WMoSTe₃ [Pm] was studied in r2SCAN-L, where its density of states within about 0.4 eV of the Fermi level equals 0.306 states/eV per atom. The (010) surface of MgY3Ir2RhZn2 [Amm2] (18.5 Å film) was studied in r²SCAN, where its mean distance to the nearest neighbour equals 2.704 Å, its distance between the film's outermost nuclei equals 17.32 Å and its shortest distance between two atoms equals 2.548 Å. An In_{Ga} center in Mg₂Pt₃Ga₂ [R-3m] (1 in 14) was studied in r2SCAN+D3(BJ), where its substitution energy equals 0.5 eV. Within PBEsol, MgScAu₂ [P6₃/mmc] is found to have a lowest optical phonon at the zone centre (negative if imaginary) of 48.99 cm⁻¹. HfZr₇N₈O₄ [Imm2] was studied in PBEsol (remark: doubtful: it relaxed to a cell whose proportions differ from the given one's by over 8%), where its hole mass (harmonic mean over directions) equals 0.601 m_e, its shear modulus (Hill average) equals 39.29 GPa, its Young's modulus (Hill average) equals 108.8 GPa, its highest zone-centre vibration of the computed cell equals 841.7 cm⁻¹, its energy of mixing from Hf2N2O and Zr2N2O in the I4/mmm structure equals 0.277 meV/atom and its Poisson's ratio (Hill average) equals 0.385. Within r²SCAN, the (11-20) surface of CuPt-ordered InP₀.₅As₀.₅ [R3m] (4.2 Å film) is found to have an electron affinity of 3.5 eV. The (110) surface of Cs₂NaTiBr₆ [Fm-3m] (11.5 Å film) was studied in r²SCAN (remark: doubtful: the reference from which the result counts may be unsound), where its surface energy equals 0.1 J/m2. A neutral Se_{S} center (site 1 of 2) in Cd₅S₂SeTe₂ [Cm] (30-atom cell, from the pure elements) was studied in PET-MAD-S 1.6+D3(BJ) (machine-learned potential), where its defect formation energy equals 0.2 eV.